Formula & Space group & Case & Method & Remark & Result & experiment \\
\hline
AgHS & Aem2 & P substituting for S, 1 in 8 & HSE06+D3(BJ) & - & calculated width of the largest electronic gap close to E$_{F}$ 2.671 eV; calculated energy of the lowest unoccupied state relative to the highest occupied state 0.000 eV & - \\
tetragonal SrPdZnSn$_{2}$ & P4/nmm & - & r2SCAN & - & cell volume per atom 23.7 Å³ per atom & - \\
cubic NbIr$_{7}$ & Fm-3m & $\mathrm{v_{Ir}}^{0}$ defect (next to 12 Ir), 32-atom cell & r2SCAN & - & mean outward relaxation of the nearest neighbours around the defect 0.017 Å; maximum displacement of a host atom from its unrelaxed position 0.017 Å & - \\
trigonal SrAg$_{2}$Te$_{2}$ & P-3m1 & (11-20) surface, 9.3 Å film & HISS & doubtful: it includes the strain energy of another functional's geometry & surface energy 0.38 J m⁻² & - \\
AmOCl & P4/nmm & (100) surface, 9.9 Å film & PBEsol & - & surface energy 0.75 J m⁻² & - \\
orthorhombic potassium manganate(VII) & Pnma & (001) surface, 7.4 Å film & PBEsol & - & valence band maximum below the vacuum level 7.66 eV & - \\
trigonal SbTe & P-3m1 & $\mathrm{Ta_{Sb}}$ defect (site 1 of 3), 1 in 18 & HSE06 & doubtful: it includes the strain energy of another functional's geometry & substitutional energy 0.22 eV & - \\
triclinic SnSi$_{6}$CGe$_{6}$ & P1 & $\mathrm{v_{Ge}}^{0}$ defect (site 6 of 6), 28-atom cell, from the pure elements & PET-OMAD-S (machine-learned potential) & - & formation energy E$_{f}$ 1.13 eV & - \\
monoclinic Ba$_{2}$Zn$_{3}$In$_{2}$ & C2/m & - & BEEF-vdW & - & density of electronic states g(E) within roughly 0.4 eV on either side of the Fermi level 0.734 states/eV per atom & - \\
rock-salt gallium(III) phosphide & Fm-3m & (001) surface, 5.1 Å film & r2SCAN & - & surface energy 0.44 J m⁻² & GaP (zinc-blende, F-43m): surface energy 1.9 J/m² ((110) face) \\
Cs$_{2}$In$_{2}$As$_{2}$S & - & thin (110)-oriented layer, about 12 Å thick (on the ordered crystal's own axes) & HSE06 & - & calculated VBM–CBM gap 1.74 eV & - \\
Ga2SiS & I-42d & (110) surface, 7.8 Å film & PBEsol & - & surface energy 0.73 J m⁻² & - \\
Co2NiAl5 & I4mm & (100) surface, 7.9 Å film & r2SCAN+rVV10 & - & surface energy 1.78 J m⁻² & - \\
tetragonal TaMo$_{3}$ & P4/nmm & $\mathrm{Ti_{Ta}}$ defect, 1 in 8 & HSE06 & - & substitutional energy 0.07 eV & - \\
CsAgCl2 & - & (001) film, about 11 Å thick & HSE06@PBE & - & calculated minimum vertical band gap 4.304 eV & - \\
Ti3VO6 & R3 & - & r2SCAN & - & cell volume per atom 10.4 Å³ per atom & - \\